DFT results

## Hf₂CrN in #194
PET-OMat-S (machine-learned potential) results
remark: not the ground state
lowest optical phonon at the zone centre (negative if imaginary): 39.14 cm⁻¹

## Ga6AlAs6Sb in R3m
PET-OMat-S+D3(BJ) (machine-learned potential) results
lowest optical phonon at the zone centre (negative if imaginary): 30.69 cm⁻¹

## ZnIn2Se4 in P-42m
GGA-PBEsol results
lowest optical phonon at the zone centre (negative if imaginary): 54.19 cm⁻¹

## Mn4PdPtNi4 in P4/m
GGA-PBEsol results
lowest optical phonon at the zone centre (negative if imaginary): 120.9 cm⁻¹

## Hf₂GaN in #160
MACE-MPA-0 (machine-learned potential) results
lowest optical phonon at the zone centre (negative if imaginary): 81.90 cm⁻¹

## niccolite (NiAs), +1.5% (0001) biaxial strain
CHGNet 0.3.0 (machine-learned potential) results
lowest optical phonon at the zone centre (negative if imaginary): 45.23 cm⁻¹

## Ta4Pd in I4/m
GGA-PBEsol results
lowest optical phonon at the zone centre (negative if imaginary): 122.2 cm⁻¹

## LiCo2IO6 in R3
PET-OMat-S (machine-learned potential) results
lowest optical phonon at the zone centre (negative if imaginary): 184.2 cm⁻¹